formula  space group  case  functional  remark  result
ScIr$_3$B$_2$  P6/mmm  Mg$_{Sc}$, with 11.1% magnesium  r²SCAN-L  doubtful: the cells may differ in a second way, such as a distortion that only some of them made, so their differences needn't come from the stated change  mean density of states in a window of roughly ±0.4 eV centred on E$_F$ 0.342 states/eV per atom
TiMnTe$_4$  P$\bar{3}$m1  -  r²SCAN+rVV10  -  mean density of states in a window of roughly ±0.4 eV centred on E$_F$ 0.461 states/eV per atom; spin polarization near the Fermi level 44.54 %; largest atomic spin magnetic moment 3.625 μ_B
Ca$_3$Zn  Cmcm  neutral V$_{Ca}$ (6-fold site), simulation box of 24 atoms  DFT-PBEsol  -  mean density of states in a window of roughly ±0.4 eV centred on E$_F$ 1.081 states/eV per atom
Sc$_8$C$_3$N  R$\bar{3}$m  neutral H$_{i}$, simulation box of 48 atoms  DFT-HSE06  -  mean density of states in a window of roughly ±0.4 eV centred on E$_F$ 0.347 states/eV per atom
Hf$_2$ZrNbN$_4$  R$\bar{3}$m  Pb$_{Zr}$, substitution level 1/4  r²SCAN+SOC  -  mean density of states in a window of roughly ±0.4 eV centred on E$_F$ 0.326 states/eV per atom
Mg4Au2Ag3  P-3m1  neutral Ag vacancy (14-fold site), 36-atom cell  r²SCAN+D3(BJ)-ATM+SOC  -  mean density of states in a window of roughly ±0.4 eV centred on E$_F$ 0.272 states/eV per atom
NbPd6Cu  P4/mmm  neutral Nb vacancy, 32-atom cell  DFT-HSE06  -  mean density of states in a window of roughly ±0.4 eV centred on E$_F$ 0.662 states/eV per atom
Zr$_3$V$_2$C$_5$  R$\bar{3}$m  Hf$_{Zr}$ (site 2 of 2), substitution level 1/12  rMS-RPBEl  doubtful: the cells may differ in a second way, such as a distortion that only some of them made, so their differences needn't come from the stated change  mean density of states in a window of roughly ±0.4 eV centred on E$_F$ 0.286 states/eV per atom
Mn5Si3-type Ti$_5$Si$_3$  -  W$_{Si}$, substitution level 1/12  DFT-r2SCAN  -  mean density of states in a window of roughly ±0.4 eV centred on E$_F$ 0.722 states/eV per atom
ZrFeNi$_4$  F$\bar{4}$3m  Cu$_{Ni}$, substitution level 1/16  r²SCAN+rVV10  -  mean density of states in a window of roughly ±0.4 eV centred on E$_F$ 0.825 states/eV per atom; spin polarization near the Fermi level -52.31 %; net spin magnetization integrated over the cell 15.85 μ_B; largest atomic spin magnetic moment 3.163 μ_B
Mo2P3  P-6m2  -  DFT-r2SCAN  -  mean density of states in a window of roughly ±0.4 eV centred on E$_F$ 0.200 states/eV per atom
Zr$_2$PtSi$_2$  Immm  neutral Pt$_{Si}$, simulation box of 35 atoms  DFT-HSE06  -  mean density of states in a window of roughly ±0.4 eV centred on E$_F$ 0.417 states/eV per atom
WP$_2$  C2/m  neutral P$_{i}$, simulation box of 36 atoms  DFT-PBEsol  -  mean density of states in a window of roughly ±0.4 eV centred on E$_F$ 0.302 states/eV per atom
In2S  R-3m  Tl substituting for In (3-fold site), 1 in 16  MS0  -  mean density of states in a window of roughly ±0.4 eV centred on E$_F$ 0.315 states/eV per atom
Zr$_5$N$_5$O$_2$  C2/m  neutral V$_{N}$ (4-fold site), simulation box of 36 atoms  HSEsol  -  mean density of states in a window of roughly ±0.4 eV centred on E$_F$ 0.118 states/eV per atom
ThSi2-type YSi$_2$  -  Sc$_{Y}$, substitution level 1/10  DFT-r2SCAN  -  mean density of states in a window of roughly ±0.4 eV centred on E$_F$ 0.396 states/eV per atom
Ta$_4$Nb$_3$C$_7$  R$\bar{3}$m  Ti$_{Ta}$ (site 1 of 2), with 25% titanium  DFT-PBEsol  -  mean density of states in a window of roughly ±0.4 eV centred on E$_F$ 0.331 states/eV per atom
CaScHf2N4  Imma  -  DFT-r2SCAN  -  mean density of states in a window of roughly ±0.4 eV centred on E$_F$ 0.158 states/eV per atom
TaNbCu2Al2  Amm2  -  DFT-PBEsol  doubtful: the average over energy may be far from the value at the Fermi level itself, and can even change the other way  mean density of states in a window of roughly ±0.4 eV centred on E$_F$ 0.723 states/eV per atom
WFeIr$_6$  P4/mmm  Pt$_{Ir}$ (site 2 of 2), substitution level 1/24  HSEsol  -  mean density of states in a window of roughly ±0.4 eV centred on E$_F$ 0.391 states/eV per atom; net spin magnetization integrated over the cell 0.000 μ_B; largest atomic spin magnetic moment 3.733 μ_B
α-Ta$_2$C  -  Ir$_{Ta}$, with 16.7% iridium  rev-vdW-DF2  -  mean density of states in a window of roughly ±0.4 eV centred on E$_F$ 0.462 states/eV per atom
InBi$_4$Se$_7$  P$\bar{3}$m1  -  vdW-DF3-opt2  -  mean density of states in a window of roughly ±0.4 eV centred on E$_F$ 0.238 states/eV per atom
CaYPd$_6$  P4/mmm  neutral V$_{Pd}$ (next to 8 Pd and 4 Y), simulation box of 32 atoms  DFT-HSE06  -  mean density of states in a window of roughly ±0.4 eV centred on E$_F$ 0.322 states/eV per atom
CoAl2  P4/mmm  Cd substituting for Al, 1 in 16  DFT-HSE06  -  mean density of states in a window of roughly ±0.4 eV centred on E$_F$ 0.274 states/eV per atom
Ni$_2$Pt$_2$Ag$_5$  Immm  -  DFT-PBEsol  -  mean density of states in a window of roughly ±0.4 eV centred on E$_F$ 0.959 states/eV per atom; spin polarization near the Fermi level -22.64 %; largest atomic spin magnetic moment 0.328 μ_B; enthalpy of mixing ΔH$_{mix}$ from the I4/mmm end members Ni$_4$Ag$_5$ and Pt$_4$Ag$_5$ -24.73 meV/atom
LaInO  P4/nmm  neutral H$_{i}$, simulation box of 24 atoms  optPBE-vdW  -  mean density of states in a window of roughly ±0.4 eV centred on E$_F$ 0.390 states/eV per atom
MnPd$_2$Ga  P4/mmm  -  BEEF-vdW  -  mean density of states in a window of roughly ±0.4 eV centred on E$_F$ 0.540 states/eV per atom; spin polarization near the Fermi level -58.93 %; largest atomic spin magnetic moment 3.823 μ_B
TiMo6CrN8  P-1  -  DFT-r2SCAN  -  mean density of states in a window of roughly ±0.4 eV centred on E$_F$ 0.390 states/eV per atom
La$_6$CO$_5$  C2/m  neutral V$_{O}$ (site 3 of 3), simulation box of 36 atoms  HSE12s  -  mean density of states in a window of roughly ±0.4 eV centred on E$_F$ 0.328 states/eV per atom
Y$_2$Pd$_3$Pt$_3$Si  P1  -  DFT-PBEsol  -  mean density of states in a window of roughly ±0.4 eV centred on E$_F$ 0.308 states/eV per atom
Ba$_3$Mn$_2$S$_6$  Fmmm  -  DFT-r2SCAN  -  mean density of states in a window of roughly ±0.4 eV centred on E$_F$ 0.341 states/eV per atom; spin polarization near the Fermi level 72.39 %; largest atomic spin magnetic moment 3.828 μ_B
Hf$_6$PtSn  Pm$\bar{3}$  neutral Hf$_{Pt}$, simulation box of 32 atoms  optB88-vdW  -  mean density of states in a window of roughly ±0.4 eV centred on E$_F$ 1.119 states/eV per atom